Simulation summary

- C2H4 adsorbed on bare rutile TiO2(110), coverage 0.87 per nm², intact: r²SCAN+rVV10 net charge of the adsorbed species by Bader partitioning 0.06 e, vacuum level shift upon adsorption -0.31 eV
- SiH₂I₂ on Si-terminated Mo₃Si(110) with 8.9 Cl atoms per nm² preadsorbed, 1.35 nm² of surface per periodic cell: rev-vdW-DF2 (remark: it may split as it lands) net charge of the adsorbed species by Bader analysis 0.05 e, change in surface work function after adsorption -0.06 eV, ω_max of the adsorbate (harmonic) 2201 cm-1
- N(CH₃)₂-precovered Mo(110) (4.5 N(CH₃)₂ per nm²) with adsorbed N₂O, 1.12 nm² of surface per periodic cell: rev-vdW-DF2 (remark: an adsorbed state may be short-lived; it may split as it lands) net charge of the adsorbed species by Bader analysis -1.50 e, change in surface work function after adsorption 0.38 eV, ω_max of the adsorbate (harmonic) 1256 cm-1
- Cl atom adsorbed on the mixed Al/Rh-terminated RhAl(110) surface with 5.9 Cl/nm² preadsorbed, 1.01 nm² of surface per periodic cell: rev-vdW-DF2 net charge of the adsorbed species by Bader analysis -0.62 e, change in surface work function after adsorption 0.02 eV, ω_max of the adsorbate (harmonic) 232 cm-1
- CH₃NCH₂ on Si-terminated NbSi₂(101̄2) with 5.9 N atoms per nm² preadsorbed, 1.53 nm² of surface per periodic cell: rev-vdW-DF2 (remark: the surface itself rearranges; the layer rearranges into a lower form than its reference) net charge of the adsorbed species by Bader analysis -1.33 e, change in surface work function after adsorption -0.37 eV, ω_max of the adsorbate (harmonic) 3005 cm-1
- BCl₃ adsorbed on GaN(101̄0) whose surface Ga and N atoms each bind a single F and a single H, respectively, adsorbed without dissociation, 1.01/nm²: r²SCAN+rVV10 (remark: at best metastable, as a reacted form is lower in r2SCAN+rVV10) net charge of the adsorbed species by Bader partitioning 0.03 e, vacuum level shift upon adsorption -0.25 eV
- CH₃N(CH₂)CH₃ on η2-CuAl(001), Al/Cu termination, axes chosen so that b < c < a: rev-vdW-DF2 net charge of the adsorbed species by Bader analysis -0.83 e, Δφ on adsorption at 1.23 nm² per adsorbate -0.61 eV, ω_max of the adsorbate (harmonic) 3015 cm-1
- MoF₆ adsorbed on bare hexagonal La₂O₃(0001), adsorbed without dissociation, 0.83/nm²: r²SCAN+rVV10 (remark: partly dissociated, with a bond stretched by over 18%; at best metastable, as a reacted form is lower in r2SCAN+rVV10; a bond of the surface opens) net charge of the adsorbed species by Bader partitioning -0.80 e, vacuum level shift upon adsorption 1.26 eV